DFT results

Calculations on the reaction Sc(Me-amd)3* → Sc(CH3NC(CH3)NCH2)(Me-amd)2* + H* on Al/Sc-terminated Al3Sc(111) precovered with 10.3 Sc per nm² (2.03 nm² cell, Me-amd: N,N'-dimethylacetamidinate) with RPBE//rev-vdW-DF2 (remark: the surface itself rearranges; the barrier may be too high, as the path starts above the reactants' lowest state) yield an ETS − EIS, with the adsorbed reactant as initial state of 0.60 eV.
With ωB97X-D3(BJ), we obtain for the saddle point for the gas-phase MoOCl4 + CH3SH → MoO(CH3S)Cl3 + HCl protonolysis reaction (reaction path with spin multiplicity 1) a d(H–Cl) of the forming bond of 1.58 Å and a BO_Mayer(H–Cl) of the forming bond of 0.44.